Computed values

Zn3BeTe4 (space group P-43m) by strained cells' stresses (r2SCAN+rVV10) → P-wave modulus (AMSET input) 92 GPa
Ni₃In (space group Pm3̄m), (110) surface by r2SCAN → specific surface energy 1.66 J m-2
CuCdGaS₃ (space group C222₁), temperature: 300 by r2SCAN → lattice thermal conductivity along the most conductive direction at 300 K (BTE, r2SCAN) 6.16 W/m·K, average lattice thermal conductivity κ_L at 300 K without isotope scattering (Boltzmann transport equation, r2SCAN) 5.48 W/m·K, τ_4ph⁻¹/τ_tot⁻¹ for heat-carrying modes (r2SCAN-BTE, T = 300 K) 15.9 %, MFP below which phonons contribute 50% of κ_lat at 300 K (r²SCAN, BTE) 146.2 nm, r2SCAN-BTE κ_l ∥ a at 300 K 4.13 W/m·K, lattice thermal conductivity along the b axis at 300 K (BTE, r2SCAN) 5.93 W/m·K
SrLaAl3O7 (space group Cmm2), gap: G0W0 by r2SCAN with the gap of G₀W₀@r2SCAN, with independent particles → max. principal optical refractive index extrapolated to zero photon energy 1.69, single-oscillator energy E_0 12.8 eV
Ag₂CdSiSe₂S₂ (space group C2), (100) surface by r2SCAN → IP 5.16 eV
Zr₅CuSn₃ (space group P6₃/mcm) by r2SCAN → bulk modulus 118 GPa
Mg₄NiIn (space group P4/mmm), spin-orbit: if heavy by r2SCAN → phonon-limited resistivity at 300 K along the most conductive direction (r2SCAN, with any spin-orbit correction) 6.64 μΩ·cm, r2SCAN electrical resistivity anisotropy ratio (max/min, including any SOC correction) 1.31, ρ_ph(77 K) from Ziman's formula (r2SCAN, with any SOC correction) 1.31 μΩ·cm, temperature coefficient of the phonon-limited resistivity at 300 K (r2SCAN, with any spin-orbit correction) 0.356 % per K, τ_Drude (300 K, r2SCAN, SOC-corrected where applicable) 15.1 fs, plasma frequency ω_p (r²SCAN, with any spin-orbit correction) 6.70 eV
Cd₂ZnTe₃ (space group Cc) by ensemble Monte Carlo (on r2SCAN's valleys corrected by HSE06) → percentage fall in electron velocity from its maximum on doubling the field 34 %, peak electron drift velocity 1.48 10⁷ cm/s, average carrier energy for electrons under a 100 kV/cm applied field 1.196 eV, electron v_avg from x = 0 to 50 nm under an applied field of 100 kV/cm 4.19 10⁷ cm/s, drift velocity of electrons in an electric field of 100 kV/cm 0.46 10⁷ cm/s
LiCdBO₃ (space group P1̄) by r2SCANh, of the electrons alone, at long wavelengths → birefringence 0.087, refractive index n 1.735
BaLu₂O₄ (space group Pnma) by r2SCAN0 → theoretical E_g 5.78 eV
ordered Ga₀.₅Al₀.₅PO₄ (space group C2) by HSE06+D3 → E_form -2.51 eV per atom
CaBiTaO5 (space group Pbca) by r2SCAN → ρ_calc 7.38 g/cc, formation energy with respect to competing phases 30 meV/atom, cohesive energy 5.99 eV per atom